DFT results

When extra O atom at an interstitial site near the amorphous HfO₂/amorphous InGa₃Zn₂O₈ interface (z = 3.4 Å into a-HfO₂ (z = 0 at interface 2), bonding neighbors: q = +2, 2 Hf + 1 O, and q = -2, 3 Hf) is calculated with HSE (remark: one site in one model; the glass itself may hold the carrier; includes a wider rearrangement of the stack; not converged with the cell's size; this method missed its lab check), the (+2/+1) charge transition level above the a-InGa₃Zn₂O₈ VBM is 0.74 eV, the CTL (+2/+1) depth below the a-InGa₃Zn₂O₈ CBM is 2.12 eV, the (+2/+1) charge transition level above the a-HfO₂ VBM is 0.65 eV and the CTL (+2/+1) depth below the a-HfO₂ CBM is 4.90 eV.